Simulation summary

We ran PBEsol on the (001) facet of orthorhombic NiGe (No. 62) (11.5 Å film) and found that its E_surf is 1.7 J/m^2.
We ran PBE+D3 on the (001) surface of CdIn2 (C2/m) (22.8 Å film) (remark: doubtful: it includes the strain energy of another functional's geometry) and found that its E_surf is 0.5 J/m^2.
When the (110) facet of tetragonal LaOBiTe2 (No. 129) (8.5 Å film) is calculated with r2SCAN+D4 (remark: doubtful: it includes the strain energy of another functional's geometry), the E_surf is 0.5 J/m^2.
We ran MEAM (force field) on the (110) facet of tetragonal CoFe4 (No. 87) (9.0 Å film) and found that its E_surf is 2.4 J/m^2.
We ran LDA on the (001) surface of rock-salt NaBr (Fm-3m) (11.9 Å film) (remark: doubtful: it includes the strain energy of another functional's geometry) and found that its E_surf is 0.2 J/m^2. In experiments on it, the surface energy is 0.178 J/m² ((001) face, extrapolated to 0 K, cleavage or contact angle).
We ran PET-MAD-S 1.6 (machine-learned potential) on the (010) surface of Ta2NbCN2 (Amm2) (9.2 Å film) and found that its E_surf is 3.2 J/m^2.
When the (100) facet of monoclinic NbYO4 (No. 4) (5.1 Å film) is calculated with SevenNet-l3i5 (machine-learned potential), the E_surf is 0.8 J/m^2.
When the (110) facet of zincblende CdSe (No. 216) (8.6 Å film) is calculated with PBE+D3(BJ) (remark: doubtful: it includes the strain energy of another functional's geometry), the E_surf is 0.4 J/m^2.